Calculations on a (001)-oriented surface of K2NiF4-type C2S (5.8 Å slab) with GGA-PBEsol yield a surface energy σ of 0.85 J/m^2.
Calculations on the (100) surface of Cs2CuAuBr6 (space group I4/mmm) (7.5 Å film) with r²SCAN yield a surface energy σ of 0.13 J/m^2.